Compound & Symmetry & Case & Functional & Remark & Result \\
\hline
V2Mn3Al & P4/mmm & (110) surface, 8.1 Å film & DFT-PBEsol & doubtful & work function 4.87 eV \\
TaNbInC & P-6m2 & (11-20) surface, 4.7 Å film & HISS & - & theoretical band gap 0.00 eV \\